Calculated properties

## a-Ge–As–Te–Se (25 at.% Ge, 14 at.% As, 6 at.% Te and 55 at.% Se)
r2SCAN+rVV10 results
remark: a learned potential made the glass; this method failed its lab check; its conductivities tend to be low
Allen-Feldman thermal conductivity (100 K): 0.135 W/(m K)
Allen-Feldman thermal conductivity (150 K): 0.144 W/(m K)
Allen-Feldman thermal conductivity (200 K): 0.148 W/(m K)
Allen-Feldman thermal conductivity (250 K): 0.150 W/(m K)
Allen-Feldman thermal conductivity (400 K): 0.152 W/(m K)
Allen-Feldman thermal conductivity (500 K): 0.153 W/(m K)